{"formula": "orthorhombic ZrSi₃C₂Ge₂", "sg": "Amm2, #38", "case": "P = 10 GPa", "xc": "LDA", "N(E) within ~0.2 eV of EF [states/eV per atom]": 0.455}
{"formula": "orthorhombic Cu₆SnSb", "sg": "Pmm2, #25", "case": "uniaxial [001] strain of +3%, laterally clamped", "xc": "PET-OMAD-S (machine-learned potential)", "energy relative to the unstrained structure [meV per atom]": 4.413, "stress along the uniaxial loading direction (positive for tension) [GPa]": 3.218}